DFT results

compound	theory	remark	dissociation energy at 0 K [eV]
the gas-phase dissociation IrF5⁻ → IrF4 + F⁻	ωB97M-V//ωB97X-D3(BJ)	not checked against measurements; includes a large, rough spin-orbit shift	3.62